| compound | space group | system | method | remark | surface energy [J m⁻²] | expt. |
|---|---|---|---|---|---|---|
| gamma-TiAl | P4/mmm | (101) surface, 6.9 Å film | LDA | doubtful: it includes the strain energy of another functional's geometry | 1.95 | - |
| orthorhombic Ti<sub>3</sub>Nb<sub>2</sub>N<sub>5</sub>(001) slab | Immm | 7.6 Å thick film | LDA (VWN) | doubtful: it includes the strain energy of another functional's geometry | 3.06 | - |
| orthorhombic iron monoboride(001) slab | Cmcm | 4.4 Å thick film | PBEsol | - | 3.50 | - |
| GaNbO4 | C2/m | (110) surface, 7.2 Å film | PBE | doubtful: it includes the strain energy of another functional's geometry | 0.53 | - |
| monoclinic GeSiN<sub>2</sub>O(001) slab | P2<sub>1</sub> | 19.3 Å thick film | revPBE | doubtful: it includes the strain energy of another functional's geometry | 1.38 | - |
| In2GaAl2P5 | Cm | (010) surface, 4.0 Å film | PET-OMat-S (machine-learned potential) | - | 0.57 | - |
| monoclinic W<sub>2</sub>MoSi<sub>6</sub>(100) slab | C2/m | 3.9 Å thick film | PBE | - | 2.34 | - |
| monoclinic GaNbSi<sub>2</sub>(001) slab | P2<sub>1</sub> | 15.0 Å thick film | PBE | doubtful: it includes the strain energy of another functional's geometry | 0.70 | - |
| WC-type molybdenum mononitride(11-20) slab | - | 10.0 Å thick film | PET-OMAD-S (machine-learned potential) | - | 2.09 | - |
| orthorhombic Cd<sub>3</sub>SeTe<sub>2</sub>(010) slab | Imm2 | 20.2 Å thick film | LAK | doubtful: it includes the strain energy of another functional's geometry | 0.28 | - |
| orthorhombic WPt(001) slab | Pmma | 19.9 Å thick film | EAM (force field) | - | 1.93 | - |
| rhombohedral Cu<sub>2</sub>Al<sub>3</sub>(10-11) slab | R-3m | 4.9 Å thick film | SevenNet-0 (machine-learned potential) | - | 1.06 | - |
| CsKO | F-43m | (110) surface, 9.3 Å film | LDA | - | 0.23 | - |
| monoclinic ordered CoGe<sub>0.5</sub>Si<sub>0.5</sub>(001) slab | P2<sub>1</sub> | 13.5 Å thick film | SevenNet-0 (machine-learned potential) | - | 1.38 | - |
| stishovite (SiO2) | P42/mnm | (110) surface, 11.9 Å film | r2SCAN | - | 1.41 | SiO2 (phase not stated): mean surface energy = 0.287 J/m² |
| α-lead fluoride(010) slab | Pnma | 5.8 Å thick film | LAK | doubtful: it includes the strain energy of another functional's geometry | 0.48 | - |
| CdZnSSe | P3m1 | (11-20) surface, 4.1 Å film | PBEsol+D3(BJ) | doubtful: it includes the strain energy of another functional's geometry | 0.51 | - |
| rhombohedral NiPt(10-10) slab | R-3m | 4.6 Å thick film | PBEsol | doubtful: it includes the strain energy of another functional's geometry | 2.55 | - |
| trigonal TaVC(11-20) slab | P3m1 | 4.5 Å thick film | PBEsol | doubtful: it includes the strain energy of another functional's geometry | 3.62 | - |
| rhombohedral LiScTe<sub>2</sub>(11-20) slab | R3m | 4.6 Å thick film | PBEsol | - | 0.11 | - |
| δ-titanium hydride(110) slab | - | 7.7 Å thick film | BLYP | doubtful: it includes the strain energy of another functional's geometry | 1.28 | - |
| Nb<sub>2</sub>SC MAX phase(11-20) slab | P6<sub>3</sub>/mmc | 8.2 Å thick film | PET-MAD-S 1.6 (machine-learned potential) | - | 2.08 | - |
| rutile TiO2 | P42/mnm | (110) surface, 9.7 Å film | Buckingham (force field) | - | 1.80 | TiO2 (rutile, P42/mnm): mean surface energy = 2.2 J/m² (surface enthalpy) |
| hexagonal magnesium tin nitride(11-20) slab | P-6m2 | 3.7 Å thick film | SevenNet-0 (machine-learned potential) | - | 1.15 | - |
| monoclinic RuCoSi<sub>2</sub>(100) slab | P2<sub>1</sub> | 9.1 Å thick film | MACE-MPA-0 (machine-learned potential) | - | 2.37 | - |
| LiNbS3 | R3c | (11-20) surface, 9.5 Å film | PET-MAD-S 1.6 (machine-learned potential) | - | 0.32 | - |
| hexagonal LuAl<sub>3</sub>(0001) slab | P6<sub>3</sub>/mmc | 9.2 Å thick film | PBEsol | - | 1.38 | - |
| rhombohedral GaAlNP(11-20) slab | R3m | 8.7 Å thick film | PET-MAD-S 1.6 (machine-learned potential) | - | 0.52 | - |
| chalcopyrite copper gallium diselenide(110) slab | - | 9.9 Å thick film | PBEsol | - | 0.43 | - |
| rhombohedral MgAl(11-20) slab | R-3m | 9.2 Å thick film | PBEsol | doubtful: it includes the strain energy of another functional's geometry | 0.80 | - |
| hexagonal ThRhAl(10-10) slab | P-62m | 6.1 Å thick film | r2SCAN+SOC | doubtful: it includes the strain energy of another functional's geometry | 1.55 | - |
| trigonal Hf<sub>2</sub>ZrCN<sub>2</sub>(10-10) slab | P-3m1 | 11.3 Å thick film | PBE | - | 2.69 | - |